compound	functional	remark	result
a-MgZrTiLaOx (Mg:Zr:Ti:La = 29:29:26:16)	r2SCAN with HSE06's shift	a learned potential made the glass	calculated Tauc gap 4.60 eV; refractive index at 633 nm 2.076
a-Al-B-O-N (cation ratio Al:B = 80:20, N/(N+O) = 0.2)	r2SCAN with HSE06's shift	a learned potential made the glass	calculated Tauc gap 5.37 eV; refractive index at 633 nm 1.721
amorphous Hf45Ti24Zr23Al8 oxide	r2SCAN with HSE06's shift	a learned potential made the glass	calculated Tauc gap 4.42 eV; refractive index at 633 nm 2.162
amorphous titanium zirconium hafnium oxide (Ti0.43Zr0.29Hf0.28O2)	r2SCAN with HSE06's shift	a learned potential made the glass	calculated Tauc gap 4.27 eV; refractive index at 633 nm 2.242
a-HfYOx (Hf:Y = 67:33)	r2SCAN with HSE06's shift	a learned potential made the glass	calculated Tauc gap 5.45 eV; refractive index at 633 nm 2.062
a-Ge–As–Se (25 at.% Ge, 14 at.% As and 61 at.% Se)	r2SCAN with HSE06's shift	a learned potential made the glass; this method failed a lab check: Tauc gap, between like materials	calculated Tauc gap 1.60 eV
a-HfTaBaOx (Hf:Ta:Ba = 61:31:8)	r2SCAN with HSE06's shift	a learned potential made the glass	calculated Tauc gap 4.86 eV; refractive index at 633 nm 2.072
a-AlTaTiOx (Al:Ta:Ti = 39:36:25)	r2SCAN with HSE06's shift	a learned potential made the glass	calculated Tauc gap 4.30 eV; refractive index at 633 nm 2.022
a-HfAlScOx (Hf:Al:Sc = 43:38:19)	r2SCAN with HSE06's shift	a learned potential made the glass	calculated Tauc gap 5.72 eV; refractive index at 633 nm 1.971
a-Ge–P–Te–Se (21 at.% Ge, 15 at.% P, 35 at.% Te and 29 at.% Se)	r2SCAN with HSE06's shift	a learned potential made the glass; this method failed a lab check: Tauc gap, between like materials	calculated Tauc gap 0.822 eV
a-TaGeTiOx (Ta:Ge:Ti = 54:26:20)	r2SCAN with HSE06's shift	a learned potential made the glass	calculated Tauc gap 4.54 eV; refractive index at 633 nm 2.068
a-Ge–Sb–Te–Se (10 at.% Ge, 48 at.% Sb, 27 at.% Te and 15 at.% Se)	r2SCAN with HSE06's shift	a learned potential made the glass; this method failed a lab check: Tauc gap, between like materials	calculated Tauc gap 0.554 eV
a-LaHfZrOx (La:Hf:Zr = 50:34:16)	r2SCAN with HSE06's shift	a learned potential made the glass	calculated Tauc gap 5.24 eV; refractive index at 633 nm 2.080
amorphous hafnium zirconium silicon oxide (Hf0.5Zr0.31Si0.19O2)	r2SCAN with HSE06's shift	a learned potential made the glass	calculated Tauc gap 5.41 eV; refractive index at 633 nm 2.033
a-SiAlOx (Si:Al = 51:49)	r2SCAN with HSE06's shift	a learned potential made the glass	calculated Tauc gap 6.22 eV; refractive index at 633 nm 1.551
a-TaZrOx (Ta:Zr = 74:26)	r2SCAN with HSE06's shift	a learned potential made the glass	calculated Tauc gap 4.67 eV; refractive index at 633 nm 2.160